an interstitial O2 molecule in amorphous InGaZnO4 (cooled at 270 K/ps), at a site beside a void where it rests at charge 0 as a triplet O2 molecule, with O bonded to In at 2.57 Å, and O bonded to no metal by HSE06 (relaxed in HSE06) (remark: a learned potential made the glass; not checked against measurements, and a related check on crystals missed; one site in one model) → (0/2-) level's depth below the conduction band minimum 0.56 eV, (0/-) level's depth below the conduction band minimum 0.80 eV, (-/2-) level's depth below the conduction band minimum 0.31 eV
the gas-phase dissociative electron attachment e⁻ + Te(SiH3)Cl → TeCl + SiH3⁻ by ωB97M-V//ωB97X-D3(BJ) (remark: not checked against measurements) → thermochemical threshold E_th(0 K) 1.07 eV
atomic carbon adsorbed on molybdenum (110) with CO preadsorbed at 12.5 per nm², 1.12 nm² cell by rev-vdW-DF2 → q_Bader(ads) -1.29 e, ΔΦ_ads 0.23 eV, highest harmonic wavenumber of the adsorbate 869 cm⁻¹
clean Ru(0001), reaction Ru(EtCp)2 → C14H17Ru* + H* (by C-H scission; Ru(EtCp)2 = bis(ethylcyclopentadienyl)ruthenium) at a full inhibitor layer of diethyl sulfide (bound by Et2S → C2H5S* + C2H5*; 2.5 per nm²), less one molecule per cell,, 1.57 nm² cell by r2SCAN+rVV10 (remark: not checked against measurements; an unconfirmed saddle; the inhibitors move aside, over an unknown barrier) → TS energy relative to separated reactants -0.37 eV, reaction barrier from the adsorbed state 0.65 eV, transition-state energy difference between the inhibited and uninhibited surfaces (inhibited − uninhibited, each at its best site) 1.93 eV
Si substituting for Co at the coincidence interface of Si-terminated CoSi2(111) with Si-terminated 3C-SiC(111), substituting on the most open Co site, one antisite atom per 1.10 nm², matched at 9:13 surface cells, rotated by 13.9°, SiC strained by 1.5% and 1.5% by r2SCAN meta-GGA (remark: not checked against measurements; an idealized interface, with no sites tried inside the SiC) → ΔE_seg from a substitutional site in bulk CoSi2 (negative = attractive) -0.01 eV
CH2NH* → CHNH* + H* on the Si/Ti-terminated C54-TiSi2(131) surface (lattice parameters a < b < c) by harmonic transition-state theory on rev-vdW-DF2 (remark: this method missed its lab check on barriers) → log10 k_f(200 °C) in s⁻¹ 8.4, log10 k_f(300 °C) in s⁻¹ 9.3, log10 k_f(400 °C) in s⁻¹ 9.9, lg(k_rev/s⁻¹) at 300 °C, site-normalised, unit coverages 9.3, common logarithm of the reaction probability per molecule striking the surface from the gas at 300 °C 0.0
AuAl2 [Fm-3m, cubic], Cl diffusing interstitially by PBEsol on rescaled r2SCAN geometries (remark: not checked against measurements; the barrier differs much at the rougher settings that chose the path; reaching this path from the most stable site may cost more) → classical energy barrier to three-dimensional migration (no ZPE) 0.22 eV, 3D diffusion barrier with r2SCAN zero-point correction 0.23 eV
amorphous InZnO_x (In/Zn = 1/3), O atom (bonded to 4 Zn; 3.03 Å from the defect) at interstitial H (charge -1; as a hydroxyl; nearest metals Zn at 2.4 Å, In at 2.5 Å, Zn at 2.6 Å, In at 2.6 Å and Zn at 2.8 Å) by HSE06 on r2SCAN geometries (remark: such values missed their lab check; a learned potential made the glass; metals trap two of the electrons, and in HSE06 such forms are almost never as stable as charge +1; includes a lasting rearrangement of the glass) → C_Q(¹⁷O) 2.02 MHz